First-principles data

cubic ordered Cd0.25Zn0.75Se(100) in P-43m, #215 | the study of adsorption in HSE06 (starting from r²SCAN's structures) | CO adsorption energy (HSE06): -0.08 eV
orthorhombic La2ZrSe5(001) in Pnma, #62 | the study of adsorption in HSE06 (starting from r²SCAN+rVV10's structures) | CO adsorption energy (HSE06): -0.45 eV
orthorhombic ordered Sb2Se1.5S1.5(010) in Pmc2_1, #26 | the study of adsorption in HSE06 (starting from r²SCAN+rVV10's structures) | CO adsorption energy (HSE06): -0.05 eV
tetragonal BiOBr in P4/nmm, (001) surface | the study of adsorption in HSE06 (starting from r²SCAN+rVV10's structures) | CO adsorption energy (HSE06): 0.01 eV
CuPt-ordered InGaP2 in R3m, (11-20) surface | the study of adsorption in HSE06 (starting from r²SCAN's structures) | CO adsorption energy (HSE06): -0.23 eV
rhombohedral NiCN2(01-12) in R-3m, #166 | the study of adsorption in HSE06 (starting from r²SCAN+rVV10's structures) | CO adsorption energy (HSE06): -0.32 eV
tetragonal Rb2TcBr4Cl2(101) in I4/mmm, #139 | the study of adsorption in HSE06 (starting from r²SCAN+rVV10's structures) | CO adsorption energy (HSE06): -0.10 eV
cubic perovskite CsCdBr3 in Pm-3m, (211) surface | the study of adsorption in HSE06 (starting from r²SCAN+rVV10's structures) | CO adsorption energy (HSE06): -0.08 eV
hexagonal TlVCl3(10-10) in P6_3/mmc, #194 | the study of adsorption in HSE06 (starting from r²SCAN+rVV10's structures) | CO adsorption energy (HSE06): -0.08 eV
monoclinic InNbO4(11-1) in P2/c, #13, slab: large | the study of adsorption in HSE06 (starting from r²SCAN+rVV10's structures) | CO adsorption energy (HSE06): -0.41 eV
tetragonal Ti5ZnSb2(100) in I4/mcm, #140 | the study of adsorption in HSE06 (starting from r²SCAN's structures) | CO adsorption energy (HSE06): -3.743 eV
tetragonal ordered Mg0.2Cd0.8Te(1110) in I-4m2, #119 | the study of adsorption in HSE06 (starting from r²SCAN+rVV10's structures) | CO adsorption energy (HSE06): -0.36 eV
rock-salt CsI(100) | the study of adsorption in HSE06 (starting from r²SCAN+rVV10's structures) | CO adsorption energy (HSE06): -0.06 eV
trigonal SrCrReO6(0001) in P312, #149 | the study of adsorption in HSE06 (starting from r²SCAN's structures) | CO adsorption energy (HSE06): -0.27 eV
orthorhombic Sr2Sn(001) in Pnma, #62 | the study of adsorption in HSE06 (starting from r²SCAN's structures) | CO adsorption energy (HSE06): -0.76 eV
La3BeInS7 in P63, (10-10) surface, slab: large | the study of adsorption in HSE06 (starting from r²SCAN's structures) | CO adsorption energy (HSE06): -0.31 eV